Calculated properties

crystal; symmetry; system; theory; result; expt.
tetragonal Cs5HF4(110) surface; I4/m; 13.4 Å film; r2SCAN+D3(BJ)-ATM+SOC; ionization potential 3.23 eV; -
orthorhombic HfAg2BaSe4(001) surface; I222; 4.2 Å film; HSE; "mean distance to the nearest neighbour 2.627 Å; distance between the film's outermost nuclei 2.869 Å; shortest distance between two atoms 2.525 Å"; -
orthorhombic PbSn3Rh2; Fmm2; -; DFT-LDA; density of states within about 0.4 eV of the Fermi level 0.454 states/eV per atom; -
orthorhombic ZnSe(010) surface; Pmmn; 12.3 Å film; HSE; surface energy 0.19 J/m²; ZnSe (F-43m): surface energy = 0.6 J/m² ((110) face, fracture energy, fracture experiments)